First-principles data

Q: What does hybrid DFT (HSE06) give for P on O's site in β-Ga2O3 (space group C2/m) (on the O site with 3 Ga neighbours at a mean 1.91 Å, net spin 0 μB at charge +1 and 1 μB at charge 0, in a metastable form at charge +1) (remark: a lower electronic state was found; one charge is never the lowest (negative U); one vibration describes it poorly; such values missed their lab check)?
A: The electron–phonon coupling strength (Huang–Rhys factor) in charge state +1, from the geometry of charge state 0 is 40, the ħω_eff, charge state q = +1, along the +1/0 configuration coordinate is 56 meV and the ħω_eff, charge state q = 0, along the +1/0 configuration coordinate is 43 meV.

Q: What does DFT (r2SCAN) give for a Li–N defect pair (Li_i–N_O) in α-quartz SiO2 (net spin 1 μB at charge -1 and 0 μB at charge -2, in a metastable form at charge -1) (remark: one charge is never the lowest (negative U); the pair isn't bound at some charges; one vibration describes it poorly; such values missed their lab check)?
A: The electron–phonon coupling strength (Huang–Rhys factor) in charge state -1, from the geometry of charge state -2 is 32, the ħω_eff, charge state q = -1, along the -1/-2 configuration coordinate is 62 meV, the ħω_eff, charge state q = -2, along the -1/-2 configuration coordinate is 38 meV and the free-to-bound emission linewidth at 0 K (hole capture in charge state -2) is 0.59 eV.